First-principles data

Formula, Symmetry, System, Method, Remark, Result
Cu in an interstitial site at the (101̄1) twin boundary of WC-structured TaN, -, 0.90 nm² per solute atom, GGA-PBEsol, not checked against measurements, "Rice-Wang change in cleavage work per impurity atom (negative when embrittling), impurity at its minimum-energy site on either cleaved surface -4.21 eV"
gaseous Mg(SiMe3)2, -, name: bis(trimethylsilyl)magnesium, binary-encounter-Bethe (BEB) theory on G0W0 levels//ωB97X-D3(BJ), not checked against measurements, electron-impact ionisation rate coefficient for Maxwellian electrons at kT = 2 eV 1.7e-15 m³/s; electron-impact ionisation rate coefficient for Maxwellian electrons at kT = 3 eV 1.1e-14 m³/s; electron-impact ionisation rate coefficient for Maxwellian electrons at kT = 5 eV 5.7e-14 m³/s; electron-impact ionisation rate coefficient for Maxwellian electrons at kT = 10 eV 2.6e-13 m³/s
the gas-phase dissociative electron attachment e⁻ + ZrCl4(NCMe) → ZrCl3(NCMe)⁻ + Cl, -, NCMe: acetonitrile, CCSD(T)//ωB97X-D3(BJ), not checked against measurements, "E_th (thermochemical, 0 K) 1.68 eV"
AlSb, F4̄3m, "Au_Al substitutional defect at a 30° Shockley partial with Al core, Burgers vector 1/6⟨112⟩, line along ⟨110⟩, glide plane (111), core structure: glide set, with its core atoms paired along the line, one defect per 17.5 Å of line", r²SCAN, not checked against measurements, "+1/0 charge-state transition energy in the bulk crystal, away from the dislocation, referenced to the bulk valence band edge 0.03 eV; 0/-1 charge-state transition energy in the bulk crystal, away from the dislocation, referenced to the bulk valence band edge 0.32 eV; -1/-2 charge-state transition energy in the bulk crystal, away from the dislocation, referenced to the bulk valence band edge 0.65 eV"
"bare Si(111), with adatoms and rest atoms (2×2)", -, "recoil ejection of Si from the surface, outward kick perpendicular to the surface on the top-layer Si that is the highest atom, 4 Si-Si surface bonds, 1.54 nm² supercell at 0 K", r²SCAN, -, average Si-Si bond length to the surface before the kick 2.45 Å
reaction Co(tmeda)Cl2* → Co(CH3N(CH3)CH2CHN(CH3)CH3)Cl2* + H* on Co(0001), -, tmeda: tetramethylethylenediamine, optB88-vdW//rev-vdW-DF2, this method puts whole depositions too far uphill; a bond is so stretched that an adsorbate may be little more than its pieces, Δ_rE for separately adsorbed species 0.92 eV
amorphous oxide of Ga and Zn in the atomic ratio 1:5, -, "O atom (bonded to 4 Zn; 3.89 Å from the defect) at interstitial H (charge -1; as a hydroxyl; nearest metals Zn at 2.4 Å, Zn at 2.5 Å, Zn at 2.5 Å, Zn at 2.8 Å and Zn at 3.1 Å)", HSE06 on r²SCAN geometries, "such values missed their lab check; a learned potential made the glass; it may ionize in a larger cell; metals trap two of the electrons, and in HSE06 such forms are almost never as stable as charge +1", electric quadrupole coupling constant C_Q of the O-17 nucleus -1.75 MHz
GaSb(110) surface without adsorbates, -, "reaction GeH4(g) → GeH3* + H* (dissociative adsorption; GeH3 goes to the Ga atom and H to the Sb atom) at two bonded surface atoms (bare Ga and bare Sb), periodic surface cell, 1.58 nm²", RPBE//r²SCAN+rVV10, not checked against measurements, "E_ads of the unreacted molecule (negative = bound) 0.12 eV; product energy referenced to the separated reactants 0.51 eV; E(product, best site found) − E(separated reactants) 0.01 eV"